Computed values

Q: What does r2SCAN meta-GGA give for H migration by the interstitial mechanism in BN (space group F-43m) (zinc-blende, charge +1)?
A: The energy barrier for three-dimensional migration is 0.39 eV.

Task: estimate the r2SCAN meta-GGA result for gold hopping between interstitial positions in polar orthorhombic HfO2 (space group Pca2_1, no. 29) (q=+3).
Answer: ΔEm ([0 0 1] direction) 1.91 eV, Em in the (0 1 0) plane (upper bound) 2.01 eV and 3D migration energy Em (upper bound) 2.98 eV

Task: estimate the r2SCAN meta-GGA result for manganese hopping between interstitial positions in 3C-SiC (q=+2, unpaired electrons: 5) (remark: this method missed its lab check).
Answer: migration barrier in all three dimensions 2.60 eV

Q: What does r2SCAN meta-GGA give for lithium hopping between interstitial positions in θ-Al2O3 (q=+1) (remark: this method missed its lab check)?
A: The barrier height for migration in the [0 1 0] direction is 0.38 eV.

Q: What does HSE06 hybrid DFT give for tantalum hopping between interstitial positions in β-Ga2O3 (space group C2/m, no. 12) (q=+3) (remark: In r2SCAN a form with the displaced host atom further from the guest, or the host further rearranged, lies up to 0.5 eV below the lowest compact form)?
A: The ΔEm ([0 0 1] direction) is 1.32 eV.

Task: estimate the HSE06 hybrid DFT result for Cl migration by the interstitial mechanism in ZnTe (space group F-43m) (zinc-blende, charge +1) (remark: The final single points moved r2SCAN's barrier by -0.15 eV, so it depends on the k-points, or on which electronic state a run finds).
Answer: energy barrier for three-dimensional migration 0.56 eV